First-principles data

When a (001) film of AuO2 (about 7 Å thick) is calculated with r2SCAN, the calculated bandgap energy is 0.00 eV. We ran HSE06@PBE on an ultrathin sheet of SnGeSSe (No. 26) (1 ML) and found that its calculated bandgap energy is 1.57 eV.